r²SCAN run on GaB6P7 (No. 160) (remark: doubtful) finished: electronic density of states near the Fermi level (within about 0.4 eV) = 0.054 states/eV per atom
GGA-PBEsol run on WSiC2 (Cm), -1.6% biaxial strain in the (001) plane finished: electronic density of states near the Fermi level (within about 0.4 eV) = 0.330 states/eV per atom, strain energy = 9.878 meV/atom, mean biaxial stress (tension positive) = -8.110 GPa
GGA-PBEsol run on NbW3S8 (No. 25), (010) in-plane biaxial strain of +1% (remark: doubtful) finished: electronic density of states near the Fermi level (within about 0.4 eV) = 0.227 states/eV per atom
GGA-PBE run on RuCo2NiSi8 (No. 160), -1% [0001] uniaxial strain finished: electronic density of states near the Fermi level (within about 0.4 eV) = 0.328 states/eV per atom, strain energy = 1.004 meV/atom, uniaxial stress (+ tensile, − compressive) = -2.241 GPa